Simulation summary

Sb2Se2S, sheet; DFT (PBEsol) (remark: doubtful); hole eff. mass (directional harmonic avg.): 0.575 m_0
rhombohedral manganese(II) selenide (R-3m, no. 166), neutral selenium vacancy defect (Vac_Se) (site 1 of 2), 24-atom cell, Se-rich; HSE06 hybrid DFT (remark: not the ground state; doubtful: it includes the strain energy of another functional's geometry); defect formation enthalpy ΔH_f: 5.51 eV
rhombohedral K2PbW2O8 (R-3m, no. 166); HSE06 hybrid DFT; crystallographic density D_x: 5.738 g cm⁻³; mean nearest-neighbour distance: 1.964 Å; cell length a: 6.120 Å; lattice parameter c: 20.90 Å; mean bond length at the W site for 4-fold coordination: 1.781 Å
hexagonal ruthenium tribromide (P6_3/mcm, no. 193), neutral bromine self-interstitial (Br_i), 24-atom cell, Ru-rich; BEEF-vdW (remark: doubtful: it includes the strain energy of another functional's geometry); defect formation enthalpy ΔH_f: 2.65 eV
(11-20) corundum-type indium sulphide surface, 6.6 Å film; PBEsol+D3(BJ); specific surface energy: 0.80 J m-2
(11-20) hexagonal IrB3 surface (P6_3/mmc, no. 194), 7.3 Å film; TM; DOS within ~0.2 eV of E_F: 0.437 states/eV per atom
orthorhombic Ti3Cu4Al (Pmm2, no. 25), zinc incorporated on the aluminum sublattice (Zn_Al), 1 in 4; HSE06 hybrid DFT; substitution energy E_sub: 0.85 eV
Ta6Nb5 (C2/m), neutral Ta vacancy (site 3 of 3), 33-atom cell; HSE12s; DOS within ~0.4 eV of E_F: 1.126 states/eV per atom